DFT results

| Compound | Symmetry | System | Method | Remark | Result |
|---|---|---|---|---|---|
| cubic GaP | - | fluorine-for-phosphorus substitution, F relaxes away from the ideal site, net defect charge +2, phonon scattering by carriers not included | PBEsol (partly with r2SCAN force constants) + T-matrix and Boltzmann transport | the same calculation in r2SCAN missed its lab check on dopants that give free carriers; the defect's scattering is probably a little low | critical defect concentration for a 10% drop in κL at room temperature 7.8e+17 per cm³; critical defect concentration for a 50% drop in κL at room temperature 1.8e+19 per cm³ |
| periclase (MgO) | - | vanadium-for-magnesium substitution, neutral defect with 3 unpaired electrons | r2SCAN + T-matrix and Boltzmann transport | this method missed its lab check; leaves out scattering by the defect's spin or reorientation | critical defect concentration for a 10% drop in κL at room temperature 1e+20 per cm³ |
| zinc-blende GeSi | F-43m | Ga on Si's site, ordered model, charge -1, no free-carrier scattering | r2SCAN + T-matrix and Boltzmann transport | this method missed its lab check on dopants that give free carriers; the real, disordered material conducts heat much less well | critical defect concentration for a 10% drop in κL at room temperature 8.8e+18 per cm³; critical defect concentration for a 50% drop in κL at room temperature 1.5e+20 per cm³ |
| c-Si | - | substitutional yttrium, Y relaxes away from the ideal site, net defect charge +1, phonon scattering by carriers not included | r2SCAN + T-matrix and Boltzmann transport | this method missed its lab check on dopants that give free carriers; rough, as its electronic state depends on the k-points; sensitive to a small gap between the defect's levels | critical defect concentration for a 10% drop in κL at room temperature 1.6e+18 per cm³; critical defect concentration for a 50% drop in κL at room temperature 3.4e+19 per cm³ |
| B4 ZnO | - | nitrogen-for-oxygen substitution, direction-averaged, defect charge -1, carrier-phonon scattering not included | PBEsol (partly with r2SCAN force constants) + T-matrix and Boltzmann transport | the same calculation in r2SCAN missed its lab check on dopants that give free carriers; the defect's scattering is probably a little low | critical defect concentration for a 10% drop in κL at room temperature 2.1e+20 per cm³ |
| 4H-SiC | P63mc | Au on Si's site, 4H polytype, hexagonal (h) Si site, neutral, 3 unpaired electrons, averaged over directions | r2SCAN + T-matrix and Boltzmann transport | this method missed its lab check; leaves out scattering by the defect's spin or reorientation | critical defect concentration for a 10% drop in κL at room temperature 2e+18 per cm³; critical defect concentration for a 50% drop in κL at room temperature 3.7e+19 per cm³ |
| α-Al2O3 | - | copper at an interstitial site, direction-averaged, defect charge +1, carrier-phonon scattering not included | r2SCAN + T-matrix and Boltzmann transport | this method missed its lab check on dopants that give free carriers; the defect's scattering is probably a little low; rough, as an atom is too loosely held to be harmonic | critical defect concentration for a 10% drop in κL at room temperature 2.9e+19 per cm³; critical defect concentration for a 50% drop in κL at room temperature 4.5e+20 per cm³ |
| zinc-blende BP | F-43m | Co on B's site, charge +1, 1 unpaired electron, no free-carrier scattering | PBEsol (partly with r2SCAN force constants) + T-matrix and Boltzmann transport | the same calculation in r2SCAN missed its lab check on dopants that give free carriers; leaves out scattering by the defect's spin or reorientation; rough, as its spin state depends on the k-points | critical defect concentration for a 10% drop in κL at room temperature 6.3e+17 per cm³; critical defect concentration for a 50% drop in κL at room temperature 1.2e+19 per cm³ |
| diamond-cubic Ge | Fd-3m | iron at an interstitial site, net charge: +1, unpaired electrons: 3, free-carrier scattering omitted | r2SCAN + T-matrix and Boltzmann transport | this method missed its lab check on dopants that give free carriers; leaves out scattering by the defect's spin or reorientation; rough, as its electronic state depends on the k-points; rough, as an atom is too loosely held to be harmonic | critical defect concentration for a 10% drop in κL at room temperature 6e+18 per cm³; critical defect concentration for a 50% drop in κL at room temperature 1.3e+20 per cm³ |
| wurtzite GaN | P63mc | Ir on Ga's site, charge +2, no free-carrier scattering, averaged over directions | r2SCAN + T-matrix and Boltzmann transport | this method missed its lab check on dopants that give free carriers; the defect's scattering is probably a little low | critical defect concentration for a 10% drop in κL at room temperature 2.4e+18 per cm³; critical defect concentration for a 50% drop in κL at room temperature 4.2e+19 per cm³ |
| BN | F-43m | W on B's site, neutral, 1 unpaired electron | r2SCAN + T-matrix and Boltzmann transport | this method missed its lab check; leaves out scattering by the defect's spin or reorientation; the force constants are rough | critical defect concentration for a 10% drop in κL at room temperature 1.5e+18 per cm³; critical defect concentration for a 50% drop in κL at room temperature 3.6e+19 per cm³ |
| cubic diamond (C) | - | substitutional manganese, defects of charge -1, ignoring scattering from mobile carriers | PBEsol (partly with r2SCAN force constants) + T-matrix and Boltzmann transport | the same calculation in r2SCAN missed its lab check on dopants that give free carriers; from a small supercell, whose images affect the defect strongly | critical defect concentration for a 10% drop in κL at room temperature 1.5e+18 per cm³; critical defect concentration for a 50% drop in κL at room temperature 2.4e+19 per cm³ |
| zinc-blende InP | - | boron-for-phosphorus substitution, defects of charge -2, ignoring scattering from mobile carriers | r2SCAN + T-matrix and Boltzmann transport | this method missed its lab check on dopants that give free carriers; the defect's scattering is probably a little low | critical defect concentration for a 10% drop in κL at room temperature 1.2e+19 per cm³; critical defect concentration for a 50% drop in κL at room temperature 2e+20 per cm³ |
| wurtzite AlN | P63mc | Li on Al's site, charge -2, no free-carrier scattering, averaged over directions | r2SCAN + T-matrix and Boltzmann transport | this method missed its lab check on dopants that give free carriers; the defect's scattering is probably a little low | critical defect concentration for a 10% drop in κL at room temperature 1.7e+19 per cm³; critical defect concentration for a 50% drop in κL at room temperature 2.2e+20 per cm³ |
| wurtzite BeO | - | carbon-for-beryllium substitution, charge state -4, off-site C (interstitial–vacancy-like), free-carrier scattering neglected, directionally averaged | HSE06 (partly with r2SCAN force constants) + T-matrix and Boltzmann transport | the same calculation in r2SCAN missed its lab check on dopants that give free carriers; the defect's scattering is probably a little low | critical defect concentration for a 10% drop in κL at room temperature 2.6e+18 per cm³; critical defect concentration for a 50% drop in κL at room temperature 2.7e+19 per cm³ |
| zinc indium gallium oxide ZnInGaO4 | R3m | sulfur-for-oxygen substitution, ordered model, neutral defect, O site with 1 Ga and 3 Zn nearest neighbors, orientational average | PBEsol (partly with r2SCAN force constants) + T-matrix and Boltzmann transport | the same calculation in r2SCAN missed its lab check; the real, disordered material conducts heat much less well | critical defect concentration for a 10% drop in κL at room temperature 7.2e+19 per cm³ |